Simulation summary

Calculations on tetragonal Th$_2$Si (I4/mcm) with r2SCAN meta-GGA yield a volume of 27.3 Å³ per atom. With r2SCAN meta-GGA, we obtain for YRhBi (Pnma) a volume of 22.4 Å³ per atom. With DFT (PBE), we obtain for trigonal IrTeBr (P3m1) (NSP calculation) a volume of 30.5 Å³ per atom. With r2SCAN+U, we obtain for Cs2NaCoF6 (R-3m) a volumetric mass density of 4.52 g/cm³ and a formation energy ΔE$_{cp}$ relative to the most competing phases of -30 meV/atom.